First-principles data

PET-OMat-S (machine-learned potential) gives Sn8AuCo (C222, No. 21) a G_VRH of 20.63 GPa and an isotropic Young's modulus in the Voigt–Reuss–Hill (VRH) scheme of 54.48 GPa.